{"compound": "SiCl₃I* → SiCl₃* + I* on Co/Si-terminated CoSi₂(110)", "method": "rev-vdW-DF2", "remark": "this method missed its lab check", "E_a from the adsorbed reactant [eV]": 0.32, "energy of the activated complex relative to the reactant in the gas phase [eV]": -0.39}
{"compound": "W(001)/o-Hf₀.₅Zr₀.₅O₂/W(001) heterostructure with excess O at an areal density of 6.0 nm⁻²", "system": "Zr atom (bonded to 7 O at 2.05 to 2.49 Å; 2.3 Å from the defect's centre; 3.0 Å into the orthorhombic Hf0.5Zr0.5O2 from the electrode's outer plane that the polarization points towards) at an O vacancy (2.1 Å into the orthorhombic Hf0.5Zr0.5O2 from the electrode's outer plane that the polarization points towards) in a stack", "method": "LAK ΔSCF on r2SCAN geometries", "remark": "atoms' shifts narrowly missed their lab check; one small model of the interface; the stack has a lower, rebuilt form; a final state screened by an electron from the metal, up to 1 eV under the poorly screened one; the oxide's binding energies are probably too high", "Zr 3d chemical shift with respect to ZrF₄ vapour (solid's binding energy from the Fermi level, vapour's from the vacuum level) [eV]": -9.45}
{"compound": "the gas-phase reaction Pt(OAc)2 → Pt(OAc) + OAc", "method": "a collision-limit estimate on CCSD(T)//PBE0-D3(BJ)", "remark": "not checked against measurements; the program warned about an electronic state", "log10(k∞,max/s⁻¹) at 200 °C": -31.1, "log10(k∞,max/s⁻¹) at 300 °C": -22.0, "log10(k∞,max/s⁻¹) at 400 °C": -15.6}
{"compound": "Hf on W's site beside O on Se's site in free-standing monolayer 2H-WSe2", "method": "HSE", "remark": "such values missed their lab check", "E(1-/0) - E_VBM [eV]": 0.71, "E_CBM - E(1-/0) [eV]": 1.37, "position of the 0/-1 defect transition level relative to E_vac [eV]": -4.77, "E(2-/1-) - E_VBM [eV]": 1.68, "E_CBM - E(2-/1-) [eV]": 0.40, "position of the -1/-2 defect transition level relative to E_vac [eV]": -3.79}
{"compound": "quartz (O₂Si)", "space_group": "#154", "system": "Hf_Si–Mg_Si, ground-state structure at each charge state q", "method": "r²SCAN", "remark": "the supercell may bias an open shell's anisotropy; depends on the cell's size; not checked against measurements", "minimum principal component of the elastic dipole tensor, charge state -1, Fermi level at the valence band maximum (positive for expansion) [eV]": -8.3, "intermediate principal value of the elastic dipole tensor (positive = expansive) for charge state -1, Fermi level at the VBM [eV]": 5.9, "largest elastic dipole eigenvalue at charge -1, Fermi energy at the valence-band maximum (positive if the lattice expands) [eV]": 20.2}
{"compound": "gaseous LaPhCl2", "system": "name: dichloro(phenyl)lanthanum", "method": "binary-encounter-Bethe (BEB) theory on Hartree-Fock orbitals with an ωB97M-V threshold", "remark": "not checked against measurements", "total EI cross section (10 eV) [Å²]": 0.337, "total EI cross section (12 eV) [Å²]": 1.41, "total EI cross section (15 eV) [Å²]": 4.63, "total EI cross section (20 eV) [Å²]": 9.93, "total EI cross section (30 eV) [Å²]": 16.9, "total EI cross section (50 eV) [Å²]": 22.8}
{"compound": "4H-SiC", "space_group": "P63mc", "system": "O on C's site next to O on C's site, 4H polytype, charge -1, C1 symmetry", "method": "HSE06 at r2SCAN's lattice", "minimum O-Si bond distance at the defect site [angstrom]": 1.669, "average O–Si bond length (2 bonds) for the defect O atom farther from its nearest Si [angstrom]": 1.769}
{"compound": "centrosymmetric orthorhombic (Pbcn) HfO₂ with Ba dopants on 6.25% of the metal sites and dopant-compensating vacancies on 3.12% of the O sites", "system": "lattice-matched to the polar phase's (111) plane under +2% biaxial strain, own minimum-energy orientation, cation disorder from a single Hf₃₀Ba₂O₆₂ SQS", "method": "r²SCAN", "remark": "not checked against measurements", "shortest edge length of the pseudo-cubic unit cell [angstrom]": 5.069, "intermediate pseudocubic lattice parameter [angstrom]": 5.247, "pseudocubic long-axis length [angstrom]": 5.481}
{"compound": "GeSe₂ (amorphous)", "system": "reaction Ge-Se + HBr → Ge-Br + H-Se of one molecule with one Ge-Se bond, attack on the Ge of an GeSe3 unit at one 2.5 Å bond chosen for a low saddle point, leaving Se shared by 2 Ge with a bridging angle of 93°", "method": "r2SCAN on r2SCAN+rVV10 geometries", "remark": "the same calculation in r2SCAN+rVV10 missed its lab check on reaction energies; a learned potential made the glass", "E(product) − E(empty glass) − E(free molecule) [eV]": 0.14}
{"compound": "unsupported (1̄11) nanosheet comprising 6 cationic layers of m-HfO₂ (P21/c)", "system": "clean film with 2 Nd on the Hf sublattice and 1 O vacancy per cell (A = 44 Å²), Nd in the second-outermost cation layer", "method": "one-shot HSE06 on r2SCAN+rVV10 orbitals and geometries", "remark": "not checked against measurements; includes a move of the O vacancy to the surface", "ΔE_sol for host + hexagonal Nd₂O₃ → Nd-doped host + monoclinic HfO₂ [eV per Nd]": 0.444}
{"compound": "InGaZnO₄ (amorphous)", "system": "reaction Ga-O + CH3OH → Ga-OCH3 + H-O of one molecule with one Ga-O bond, breaking one 1.84 Å bond picked to give a low-energy product, where the target Ga has 4 bonds to O and the outgoing O has 2 to Ga and 1 to Zn, the breaking one meeting the others at 111° and 123°", "method": "PBE0-D3(BJ) on r2SCAN+rVV10 geometries", "remark": "a learned potential made the glass", "theoretical supercell bandgap at the Γ point prior to insertion of the molecule [eV]": 3.34, "theoretical E_g(Γ) of the cell in the reactant complex [eV]": 3.46, "theoretical electronic gap of the cell at k = 0 in the transition state (TS) [eV]": 3.42, "theoretical cell bandgap at the Γ point after the reaction [eV]": 3.45}
{"compound": "clean Ge(001)-(2×1) apart from the reaction site", "system": "reaction GeH2* → GeH* + H* (decomposition of an adsorbed fragment; the group's H moves to a surface Ge atom that is bonded to its site) bridging neighbouring atoms of two dimers in one row (Ge and Ge), periodic surface cell, 2.56 nm²", "method": "HSE06-D3(BJ)//r2SCAN+rVV10", "remark": "not checked against measurements; the surface rearranged as it relaxed", "reaction energy to the product, at the best site found [eV]": -0.72}